Computed values

LiGeP [R3m, rhombohedral] by r2SCAN meta-GGA → heat of formation -0.37 eV per atom
Ti4Mo3 [Cm, monoclinic], at 15 GPa by PBEsol+DMFT → theoretical band gap Eg 0.00 eV
ordered Si0.5Sn0.5 [Cm, monoclinic] by r2SCAN meta-GGA → minimum first-shell coordination distance d_min of Sn 2.526 Å, maximum first-shell bond length around tin 2.820 Å
Ti5Co6Ni [Immm], at 1.5 GPa by MS-PBEl → electronic density of states near the Fermi level (within about 0.4 eV) 0.737 states/eV per atom
In2GaAlP4 [P3m1] by r2SCAN+D3(BJ) → bulk modulus B0 81 GPa
LiVTe2 [P-6m2, hexagonal] by r2SCAN meta-GGA → mean atomic volume 22.1 Å³/atom
LiLu2FeO6 [R-3, rhombohedral], spins parallel by r2SCAN meta-GGA → mean atomic volume 10.1 Å³/atom
AgW3 [Fm-3m], on the lattice of FeW3 by EAM (force field) (remark: without LO-TO splitting) → highest phonon wavenumber at q = 0 (without LO–TO splitting) 234 cm-1
PbZrO3 [Amm2] by QSGW → theoretical Eg^dir 4.692 eV
In4As3Sb [P-4m2] by DFT (PBEsol) → theoretical band gap Eg 0.00 eV
fcc Fe by HSE06 hybrid DFT → net spin moment 3.02 μB/atom [observed: Fe (fcc, Fm-3m): saturation moment per atom = 2.5 μB (film, metastable fcc, epitaxial, high-spin, lattice constant 3.65 A)]
Ti2VPt [Ama2, orthorhombic] by MACE-MPA-0 (machine-learned potential) → heat of formation -0.59 eV per atom